DFT results

| Compound | Symmetry | Case | Functional | Remark | Result |
|---|---|---|---|---|---|
| reactant complex (RC) for the abstraction Ga(CH$_{3}$)$_{3}$(g) + H(g) → Ga(CH$_{2}$)(CH$_{3}$)$_{2}$(g) + H$_{2}$(g) | - | S = 1/2 | PBE0-D3(BJ)//ωB97X-D3(BJ) | not checked against measurements | enthalpy at 298 K relative to the separated reactants -36.3 kJ/mol |
| N-(trimethylsilyl)dimethylamine on clean Cu(111) | - | molecular adsorbate, areal density 1.14 nm⁻² | rev-vdW-DF2 | the same calculation in r2SCAN+rVV10 missed its lab check | adsorption energy (negative if bound) -0.70 eV |
| bare Ru(0001) slab | - | reaction Hf(MeCp)2Me(OMe) → C14H19HfO* + H* (by C-H scission; Hf(MeCp)2Me(OMe) = methoxo(methyl)bis(methylcyclopentadienyl)hafnium) at a full inhibitor layer of ethanol (bound by EtOH → C2H5O* + ½ H2; 5.7 per nm²), less one molecule per cell,, in-plane cell area 1.57 nm² | optB88-vdW//r²SCAN+rVV10 | not checked against measurements; the inhibitors move aside, over an unknown barrier | reaction energy (from the separated reactants to the adsorbed products) -0.36 eV |
| iodine transfer from adsorbed Ta(NH$_{2}$)I$_{3}$ to the N-terminated ε-TaN(10$\bar{1}$1) surface to form adsorbed Ta(NH$_{2}$)I$_{2}$ | - | - | r²SCAN+rVV10//rev-vdW-DF2 | the same calculation in rev-vdW-DF2 missed its lab check; further bonds break past the saddle | activation barrier from the adsorbed reactant 0.03 eV |
| SiC | P63mc | B on C's site at the single Shockley stacking fault (3,1) on (0001), 4H polytype, Zhdanov numbers counted towards the Si face, charge -1 | PBEsol on rescaled r²SCAN geometries (VASP) | not checked against measurements; uncertain by about 0.005 eV from the potential step across the fault | segregation energy (on the site nearest the fault plane, negative if bound, from the bulk's cubic site, from the side of the polar fault on which the guest's energy is lower) -0.049 eV |
| wurtzite AlN | P63mc | Si migration by the vacancy mechanism, path: the lowest for long-range travel within one plane, on Al's site, paired with a vacancy of Al, charge -2 | PBEsol | a rival form or path lies close; not checked against measurements | migration volume (positive if pressure raises the barrier) -4.5 Å³; slope of the migration barrier with tensile biaxial strain in the (001) plane 100 meV/%; slope of the migration barrier with tensile strain under uniaxial stress along [100] (minimum over orientations) -12 meV/%; slope of the migration barrier with tensile strain under uniaxial stress along [100] (maximum over orientations) 130 meV/% |
| Pd on Pt's site beside a vacancy of Se in free-standing monolayer 1T-PtSe2 | - | - | HSE06 | not checked against measurements | binding energy (positive if they attract) (between neutral defects) 0.33 eV |
| nickeline (NiAs) | P63/mmc | r2SCAN structure | HSE06 + Boltzmann transport with a constant mean free path | not checked against measurements; the lattice has imaginary phonons at 295 K in one or more functionals | transverse orbital magnetoresistance Δρ/ρ (averaged over three axes, with field times mean free path at 100 T nm) 0.74 %; transverse orbital magnetoresistance Δρ/ρ (averaged over three axes, with field times mean free path at 1000 T nm) 24 %; longitudinal orbital magnetoresistance Δρ/ρ (averaged over three axes, with field times mean free path at 100 T nm) 0.43 %; longitudinal orbital magnetoresistance Δρ/ρ (averaged over three axes, with field times mean free path at 1000 T nm) 9.2 % |
| monoclinic hafnium oxide | P2$_{1}$/c | pair made of a fluorine-for-oxygen substitution and a carbon-for-oxygen substitution (F$_{O}$–C$_{O}$), charge 0, spin 1/2, on the O site with 4 Hf at a mean 2.20 Å and the O site with 3 Hf at a mean 2.08 Å, about C1 symmetry, nucleus: O with 3 Hf at 2.04 to 2.16 Å, 2.99 Å from the atom with the most spin | HSE06 | this charge is never the stable one | net p spin on the atom (in its PAW sphere) 0.016 electrons |
| gaseous Rh(O2CH)2⁺ | - | singlet, cation of: bis(formato)rhodium | ωB97X-D3(BJ) | a ground state's spin is unsure | shortest Rh-O distance (center to ligand) 1.934 Å; longest Rh-O distance (center to ligand) 2.031 Å; smallest O-Rh-O angle 65 degrees; largest O-Rh-O angle 167 degrees |
| B on N's site beside a vacancy of N in free-standing monolayer h-BN | - | - | dielectric-dependent range-separated hybrid r²SCAN | - | most stable charge with Fermi level in mid gap 0.00 e; highest stable charge 1 e; lowest stable charge -1 e |
| free-standing Hf$_{0.5}$Zr$_{0.5}$O$_{2}$ slab (parent phase: monoclinic P21/c, orientation: (100), cation layers: 6) | - | Hf planes alternating with Zr planes, no capping or adsorbates | PBEsol on r²SCAN+rVV10 geometries | not checked against measurements | surface energy (mean of both faces) 1.70 J/m²; energy relative to the bulk monoclinic (P21/c) phase 484.4 meV per cation; magnitude of the difference between its faces' vacuum levels 0.00 eV |